DFT results

According to r2SCAN+D3(BJ)-ATM, Ga₄Te₂SeS in Cm has a volume of 27.0 Å³/atom.

At the PET-MAD-S 1.6+D3(BJ) (machine-learned potential) level, magnesium zinc bromide (MgZnBr₄) in P2/m shows a volume of 25.6 Å³/atom.